Simulation summary

- LiFeAl4O8 [F-43m]: r2SCAN+U bulk modulus B0 191 GPa
- tetragonal Pd3 Ti1 [I4/mmm, No. 139]: PBEsol bulk modulus B0 203 GPa
- cubic Hf3 Nb1 Ni2 [Fd-3m, No. 227]: r2SCAN bulk modulus B0 153 GPa
- tetragonal Rb1 Sb1 Sr1 [P4/nmm, No. 129]: r2SCAN bulk modulus B0 16 GPa
- Sr2Bi2ZnTi3O12 [R3]: r2SCAN bulk modulus B0 113 GPa
- triclinic Li5 N8 V4 [P1, No. 1]: PBEsol bulk modulus B0 81 GPa
- triclinic Br4 F10 H4 Si3 Y4 [P-1, No. 2]: r2SCAN bulk modulus B0 19 GPa
- monoclinic Cu2 Se3 Si1 [Cc, No. 9]: r2SCAN bulk modulus B0 72 GPa
- rhombohedral Ga1 Sb1 Se3 [R3m, No. 160]: r2SCAN+rVV10 bulk modulus B0 34 GPa
- tetragonal In1 Mg1 Rh1 [I4mm, No. 107]: r2SCAN bulk modulus B0 97 GPa
- monoclinic Ca3 O8 Sc4 [C2/m, No. 12]: r2SCAN bulk modulus B0 152 GPa
- V3NiB5 [Cmcm]: PBEsol bulk modulus B0 292 GPa
- BiSbPo [P3m1]: r2SCAN+rVV10 bulk modulus B0 38 GPa
- rhombohedral Al6 Cu3 Y2 Zn8 [R-3m, No. 166]: PBEsol bulk modulus B0 103 GPa
- rhombohedral Al1 Bi1 Se2 [R-3m, No. 166]: r2SCAN+rVV10 bulk modulus B0 66 GPa
- Li3Pd [Fm-3m]: r2SCAN bulk modulus B0 38 GPa